Simulation summary

- Na2Sr2USe6 [C2/m]: r²SCAN+rVV10 energy above the convex hull 90 meV per atom, energy of cohesion 4.19 eV per atom, theoretical density 4.84 g/cm³, formation energy with SOC -1.635 eV per atom
- Zn$_{2}$PtO$_{4}$ [Imma]: r2SCAN m$_{e}$*[001] 0.43 mₑ, electron effective mass along [100] 0.43 mₑ, b-axis electron effective mass 0.60 mₑ
- K$_{2}$CuMgBr$_{5}$ [Cmc2$_{1}$]: r²SCAN+rVV10 shifted to the HSE06 gap refractive index n (λ → ∞) 1.78, optical dielectric constant 3.16, RI at 589 nm 1.81, optical birefringence (λ → ∞) 0.025, birefringence Δn at 589 nm 0.030, Abbe coefficient 34
- Ru$_{2}$P [Pnma]: r2SCAN second-order elastic constant C$_{11}$ 412 GPa, second-order elastic constant C$_{12}$ 179 GPa, second-order elastic constant C$_{13}$ 246 GPa, second-order elastic constant C$_{22}$ 386 GPa, second-order elastic constant C$_{23}$ 163 GPa, second-order elastic constant C$_{33}$ 339 GPa
- Ca2Pt3AuGa4 [P-4m2]: r2SCAN average Ca Bader charge 1.47 e, average Pt Bader charge -1.36 e, average Au Bader charge -0.82 e, average Ga Bader charge 0.49 e
- Ba$_{4}$Sr$_{2}$Ca$_{3}$ [P$\bar{1}$]: r2SCAN cell volume per atom 55.7 Å³/atom
- DyCo3B2 [P6/mmm]: r2SCAN net magnetisation without the 4f contribution 0.00 μB per formula unit
- Ti$_{3}$Fe$_{4}$P$_{4}$ [Immm]: r2SCAN resistivity × MFP, worst axis 37.7 ×10⁻¹⁶ Ω m²
- Ba$_{2}$GaN [Pnma]: r²SCAN+rVV10 Ga–N nearest-neighbor distance 1.89 Å, Ba–N nearest-neighbor distance 2.75 Å
- MgAu$_{8}$In$_{2}$ [Immm]: r2SCAN orbital-resolved DOS at E$_{F}$ for Au 5d (eV⁻¹ per Au atom) 0.093, orbital-resolved DOS at E$_{F}$ for In 5s (eV⁻¹ per In atom) 0.16, orbital-resolved DOS at E$_{F}$ for In 5p (eV⁻¹ per In atom) 0.39
- Mg$_{6}$CoIn$_{2}$ [P$\bar{6}$2m]: r2SCAN net magnetic moment μ 0.00 μ_B/atom
- BaAu$_{2}$InSe$_{4}$ [I222]: r²SCAN+rVV10 Au–Se nearest-neighbor distance 2.50 Å, In–Se nearest-neighbor distance 2.59 Å, Ba–Se nearest-neighbor distance 3.32 Å
- YMgAu4 [C2/m]: r2SCAN reflectivity (450 nm) 47 %, reflectivity (550 nm) 63 %, reflectivity (633 nm) 62 %, reflectivity (650 nm) 60 %
- CaCoRuAs$_{2}$ [I$\bar{4}$m2]: r2SCAN orbital-resolved DOS at E$_{F}$ for Ca 3d (eV⁻¹ per Ca atom) 0.32, orbital-resolved DOS at E$_{F}$ for Co 3d (eV⁻¹ per Co atom) 0.52, orbital-resolved DOS at E$_{F}$ for Ru 4d (eV⁻¹ per Ru atom) 0.46, orbital-resolved DOS at E$_{F}$ for As 4s (eV⁻¹ per As atom) 0.031, orbital-resolved DOS at E$_{F}$ for As 4p (eV⁻¹ per As atom) 0.23
- Eu(NH$_{3}$)$_{2}$(BH$_{4}$)$_{2}$ [Pbcn]: r²SCAN+rVV10 shifted to the HSE06 gap refractive index n (λ → ∞) 1.61, optical dielectric constant 2.58, RI at 589 nm 1.64, optical birefringence (λ → ∞) 0.038, birefringence Δn at 589 nm 0.048, Abbe coefficient 27
- Cu$_{5}$Ge$_{2}$Te$_{7}$ [C2]: r²SCAN+rVV10 principal component of the electric field gradient at the germanium site 4.36 ×10²¹ V/m², EFG asymmetry parameter η at the Ge site 0.07, abs(C$_{Q}$) for Ge 20.7 MHz, highest ν$_{NQR}$(Ge) 3.44 MHz
- C12H10Cl2NNaO5 [P-1]: r²SCAN+rVV10 mean Bader basin volume V$_{Bader}$ of Na 8.8 Å³, mean Bader basin volume V$_{Bader}$ of C 9.1 Å³, mean Bader basin volume V$_{Bader}$ of O 17.4 Å³, mean Bader basin volume V$_{Bader}$ of N 13.3 Å³, mean Bader basin volume V$_{Bader}$ of H 4.6 Å³, mean Bader basin volume V$_{Bader}$ of Cl 28.2 Å³
- CsNaWS4 [P21/m]: r²SCAN+rVV10 average Cs Bader charge 0.84 e, average Na Bader charge 0.88 e, average W Bader charge 1.81 e, average S Bader charge -0.88 e
- C$_{16}$H$_{9}$ClF$_{3}$N$_{3}$O$_{2}$ [Pc]: r²SCAN+rVV10 cell volume per atom 10.7 Å³/atom
- TlBaNbS$_{4}$ [Pnma]: r²SCAN+rVV10 mean Bader basin volume V$_{Bader}$ of Tl 32.1 Å³, mean Bader basin volume V$_{Bader}$ of Ba 26.6 Å³, mean Bader basin volume V$_{Bader}$ of Nb 13.9 Å³, mean Bader basin volume V$_{Bader}$ of S 31.8 Å³
- Ti$_{4}$ZnGa$_{3}$ [Fmmm]: r2SCAN absorptive part of the interband relative permittivity at 3 eV 12, absorptive part of the interband relative permittivity at 5 eV 13
- C$_{19}$H$_{14}$O$_{2}$S$_{3}$ [P$\bar{1}$]: r²SCAN+rVV10 energy above the convex hull 200 meV per atom, energy of cohesion 5.16 eV per atom, theoretical density 1.51 g/cm³
- Cs$_{3}$NaPb$_{4}$ [Cmcm]: r2SCAN second-order elastic constant C$_{44}$ 5.9 GPa, second-order elastic constant C$_{55}$ 6.1 GPa, second-order elastic constant C$_{66}$ 5.1 GPa
- Ca$_{2}$Pd$_{2}$GaAl [Ibam]: r2SCAN principal component of the electric field gradient at the calcium site 0.70 ×10²¹ V/m², EFG asymmetry parameter η at the Ca site 0.13, abs(C$_{Q}$) for Ca 0.692 MHz, highest ν$_{NQR}$(Ca) 0.148 MHz, principal component of the electric field gradient at the palladium site 1.96 ×10²¹ V/m², EFG asymmetry parameter η at the Pd site 0.05
- Cu$_{3}$AsSe$_{2}$S$_{2}$ [Fmm2]: r2SCAN principal component of the electric field gradient at the arsenic site -2.64 ×10²¹ V/m², EFG asymmetry parameter η at the As site 0.41, abs(C$_{Q}$) for As 19.9 MHz, highest ν$_{NQR}$(As) 10.2 MHz, principal component of the electric field gradient at the selenium site 43.0 ×10²¹ V/m², EFG asymmetry parameter η at the Se site 0.15
- Sc$_{2}$Zr$_{3}$ [R$\bar{3}$m]: r2SCAN bulk elastic modulus 71 GPa
- SnV$_{4}$Se$_{8}$ [C2/m]: HSE06 calculated energy gap 0.00 eV
- Rh$_{2}$InGa$_{2}$ [P4/mbm]: r2SCAN principal component of the electric field gradient at the gallium site -5.78 ×10²¹ V/m², EFG asymmetry parameter η at the Ga site 0.47, abs(C$_{Q}$) for Ga 23.9 MHz, highest ν$_{NQR}$(Ga) 12.4 MHz
- Ti$_{4}$V$_{2}$Mo [R$\bar{3}$m]: r2SCAN ΔH$_{f}$ -0.02 eV per atom
- Cu$_{6}$Au$_{5}$Ga [Cmmm]: r2SCAN electronic DOS at the Fermi energy 0.30 per eV per atom
- CaEuCr2O6 [Pmn21]: r²SCAN+U magnetic moment at the Eu site 6.07 μB, magnetic moment at the Cr site 2.06 μB
- Ge2AsTe4 [C2/m]: r²SCAN+rVV10 abs(C$_{Q}$) for As 19.7 MHz, highest ν$_{NQR}$(As) 11.2 MHz